Crystal	Functional	Remark	Log10 of the forward rate constant in s⁻¹ (200 °C)	Log10 of the forward rate constant in s⁻¹ (300 °C)	Log10 of the forward rate constant in s⁻¹ (400 °C)	Log10 of the backward rate constant in s⁻¹ (300 °C, per site at unit coverages)	Log10 of the reaction probability per collision from the gas (300 °C)
reaction ZrCp2Cl2* → Zr(cyclo[CCHCHCHCH])CpCl2* + H* on Al-terminated D023-ZrAl3(110)	harmonic transition-state theory on optB88-vdW//rev-vdW-DF2	the same calculation in rev-vdW-DF2 missed its lab check on barriers	4.8	6.1	7.1	3.3	-2.0